Computed values

Sc5TaN6 [C2/m] by r²SCAN => D_calc 6.10 g/cm3, cohesive energy (E_coh) 6.81 eV per atom, DOS at the Fermi level 0.19 per eV per atom
Y2BiO4I [P4/mmm] by r²SCAN => D_calc 6.34 g/cm3, E_compound − E_competing phases 266 meV atom⁻¹, cohesive energy (E_coh) 5.44 eV per atom
thiospinel CuZr2S4 by r²SCAN => D_calc 4.42 g/cm3, E_compound − E_competing phases -1 meV atom⁻¹, cohesive energy (E_coh) 5.42 eV per atom, DOS at the Fermi level 0.40 per eV per atom
potassium hypomanganate (K3MnO4) [I-42m] by r2SCAN+U => D_calc 2.69 g/cm3, E_compound − E_competing phases 67 meV atom⁻¹ [lab value: K3MnO4 (phase not stated): density 2.78 g/cm³]
LiNi2Sn [Fm-3m] by r2SCAN+rVV10 => D_calc 7.78 g/cm3, E_compound − E_competing phases 21 meV atom⁻¹, cohesive energy (E_coh) 3.96 eV per atom, DOS at the Fermi level 0.57 per eV per atom
K2NiAs2 [Cmcm] by r2SCAN+rVV10 => D_calc 3.71 g/cm3, E_compound − E_competing phases -20 meV atom⁻¹, cohesive energy (E_coh) 3.10 eV per atom
Ba2AlSbO6 [Fm-3m] by r²SCAN => D_calc 6.81 g/cm3, E_compound − E_competing phases 17 meV atom⁻¹, cohesive energy (E_coh) 5.41 eV per atom
Ba2MgSn2 [Cmcm] by r²SCAN => D_calc 4.95 g/cm3, E_compound − E_competing phases 14 meV atom⁻¹, cohesive energy (E_coh) 3.21 eV per atom, DOS at the Fermi level 0.17 per eV per atom
KY2CuTe4 [P2/m] by r²SCAN => D_calc 5.17 g/cm3, E_compound − E_competing phases 15 meV atom⁻¹, cohesive energy (E_coh) 4.12 eV per atom
NaSrPO4 [C2/m] by r2SCAN+rVV10 => D_calc 3.70 g/cm3, E_compound − E_competing phases 48 meV atom⁻¹, cohesive energy (E_coh) 5.44 eV per atom
Cs5GdO4 [Pmmn] by r²SCAN => D_calc 5.05 g/cm3, E_compound − E_competing phases 24 meV atom⁻¹, cohesive energy (E_coh) 3.65 eV per atom
Li2TiO3 [C2/m] by r2SCAN+rVV10 => D_calc 3.49 g/cm3, E_compound − E_competing phases -62 meV atom⁻¹, cohesive energy (E_coh) 5.70 eV per atom [lab value: Li2TiO3 (C2/c): density 3.42 g/cm³]